Simulation summary

According to HSEsol, NbV2S6 (R-3) has a total magnetic moment per atom of 0.3 Bohr magnetons per atom.

At the WC level, Al5CoTaTi (P4/mmm, tetragonal) (with the lattice vectors of TiTaNbAl5) shows a total magnetic moment per atom of 0.3 Bohr magnetons per atom.